Computed values

Compound & System & Method & Remark & ΔE_f per adsorbate at θ = 3.9 nm⁻² (ref. CH4(g), H2O(g), H2(g)) [eV] \\
\hline
layer of adsorbed acetylacetonate ligands on the Al/Sc-terminated Al3Sc(111) surface & 2.03 nm² cell, acac: acetylacetonate & optB88-vdW//rev-vdW-DF2 & not checked against measurements & 3.26 \\